Simulation summary

BaCa(SeO4)2 [R-3] was studied in r2SCAN+SOC, where its valence spin splitting equals 0.00 meV, its valence spin splitting coefficient α equals 0.00 eV Å, its conduction spin splitting equals 0.00 meV and its conduction spin splitting coefficient α equals 0.00 eV Å. Within r2SCAN, LaOs₂B₂ [Fddd] is found to have a quadrupole coupling size (B) of 1.20 MHz and a highest NQR line (B) of 0.659 MHz. Within r2SCAN+rVV10, Ca₆PtAs₂ [P6̄2m] is found to have a states at the Fermi level of 0.43 per eV per atom. Within r2SCAN, TiTaIrPt [I-4m2] is found to have a log moment slope with log volume of 15.2 and a hydrostatic bulk modulus of 249 GPa.